[PBEsol on HSE06 geometries] monoclinic InGaZnO4 (IGZO) [P2/m], vacancy–nitrogen defect pair (V_{In}–N_{O}), Ga and Zn ordered in rows, charge 0, spin 1, on the In site with 6 O at a mean 2.19 Å and the O site with 1 Ga and 3 In at a mean 2.15 Å, about C1 symmetry, nucleus: N with 1 O at 1.23 Å, 1 Zn at 2.13 Å and 2 In at 2.36 to 2.45 Å, part of the defect and with the most spin: ¹⁴N Fermi contact hyperfine constant = 6.25 MHz, nitrogen-14 anisotropic hyperfine parameter (A∥ − a)/2 = -10.2 MHz, C_Q(¹⁴N) = 1.43 MHz, Voronoi atomic spin population ρ = 0.788 electrons
[PBEsol on HSE06 geometries] Si2N2O [Cmc21], vacancy of N, charge +2, spin 1/2, about C1 symmetry, nucleus: N with 3 Si at 1.68 to 1.75 Å, 3.21 Å from the atom with the most spin (remark: this charge is never the stable one): ¹⁴N Fermi contact hyperfine constant = 8.05 MHz, nitrogen-14 anisotropic hyperfine parameter (A∥ − a)/2 = 5.08 MHz, C_Q(¹⁴N) = -1.59 MHz, Voronoi atomic spin population ρ = 0.096 electrons
[DD-PBE0 on HSE06 geometries] wurtzite GaN [P63mc], Ge on N's site, charge +2, spin 3/2, about C3v symmetry, nucleus: N with 4 Ga at 1.90 to 1.97 Å, 3.25 Å from the atom with the most spin, mean of 6 alike: ¹⁴N Fermi contact hyperfine constant = 3.21 MHz, nitrogen-14 anisotropic hyperfine parameter (A∥ − a)/2 = 1.53 MHz, C_Q(¹⁴N) = 0.45 MHz, Voronoi atomic spin population ρ = 0.084 electrons
[HSE06] beta-silicon nitride, hydrogen–phosphorus defect pair (H_{i}–P_{Si}), charge +1, spin 1/2, about C1 symmetry, nucleus: N with 3 Si at 1.73 to 1.75 Å, 2.75 Å from the atom with the most spin (remark: this charge is never the stable one): ¹⁴N Fermi contact hyperfine constant = 0.77 MHz, nitrogen-14 anisotropic hyperfine parameter (A∥ − a)/2 = 0.83 MHz, C_Q(¹⁴N) = -2.37 MHz, η_Q = 0.09, Voronoi atomic spin population ρ = 0.011 electrons, p-orbital spin population in the atom's PAW sphere = 0.008 electrons